First-principles data

Within HSE06 on r2SCAN+rVV10 geometries, a free-standing (001) film of 3 cation layers cut from anatase (I41/amd) TiO2 (bare) (remark: not checked against measurements; these methods wrongly put other TiO2 phases below rutile) is found to have an energy relative to the bulk rutile (P42/mnm) phase of 557.4 meV per cation and an energy of the crystal that it was cut from relative to the bulk rutile (P42/mnm) phase of -91.7 meV per cation.